Calculated properties

HfMo₂VN₄ (space group Cm) | N12 (remark: doubtful: the cells may differ in a second way, such as a distortion that only some of them made, so their differences needn't come from the stated change) | density of states within about 0.4 eV of the Fermi level: 0.432 states/eV per atom
SrCaAsN (space group Cmcm) | SevenNet-l3i5 (machine-learned potential) | volume: 22 Å³ per atom